Calculated properties

| formula | symmetry | case | functional | result | measured |
|---|---|---|---|---|---|
| Co3Be2Si | P-3m1 | (10-10) surface, no spin | r²SCAN | vacuum work function 4.69 eV | - |
| rhombohedral ScAlO₃ (scandium aluminate) | R3c, rhombohedral | - | LDA | K_0 201 GPa | ScAlO3 (orthorhombic perovskite, Pnma): bulk modulus = 232 GPa (298 K) |